DFT results

DD-r²SCAN gives interstitial Ag in α-Al2O3 in R-3c (net spin 0 μB at charge +1 and 1 μB at charge 0) (remark: the same atoms are lower as another defect; one charge is never the lowest (negative U); from an extrapolated curve; such values missed their lab check) a relaxation energy (charge 0, from the geometry of charge +1) of 2.11 eV and a Huang Rhys factor (charge 0, from the geometry of charge +1) of 55.

HISS gives the Cl<sub>C</sub>–F<sub>i</sub> center in 4H-carborundum (on the hexagonal site of C, net spin 0 μB at charge 0 and 1 μB at charge -1, in a metastable form at charge 0) (remark: a lower electronic state was found; such values missed their lab check) a relaxation energy (charge 0, from the geometry of charge -1) of 0.70 eV, a Huang Rhys factor (charge 0, from the geometry of charge -1) of 14, an effective phonon energy (charge 0, along the 0/-1 configuration coordinate) of 47 meV, a relaxation energy (charge -1, from the geometry of charge 0) of 0.56 eV, a Huang Rhys factor (charge -1, from the geometry of charge 0) of 11 and an effective phonon energy (charge -1, along the 0/-1 configuration coordinate) of 44 meV.

DFT-r2SCAN gives the Ti<sub>Hf</sub>–Li<sub>i</sub> center in monoclinic hafnium dioxide in No. 14 (net spin 1 μB at charge 0 and 2 μB at charge -1) (remark: such values missed their lab check) a relaxation energy (charge 0, from the geometry of charge -1) of 0.77 eV, a Huang Rhys factor (charge 0, from the geometry of charge -1) of 14, an effective phonon energy (charge 0, along the 0/-1 configuration coordinate) of 45 meV and an effective phonon energy (charge -1, along the 0/-1 configuration coordinate) of 40 meV.

HISS predicts that the N<sub>i</sub>–O<sub>i</sub> center in diamond cubic elemental silicon (net spin 1 μB at charge 0 and 0 μB at charge -1) (remark: one charge is never the lowest (negative U); such values missed their lab check) has a relaxation energy (charge 0, from the geometry of charge -1) of 0.28 eV, a Huang Rhys factor (charge 0, from the geometry of charge -1) of 13, an effective phonon energy (charge 0, along the 0/-1 configuration coordinate) of 22 meV, a relaxation energy (charge -1, from the geometry of charge 0) of 0.21 eV, a Huang Rhys factor (charge -1, from the geometry of charge 0) of 10 and an effective phonon energy (charge -1, along the 0/-1 configuration coordinate) of 21 meV.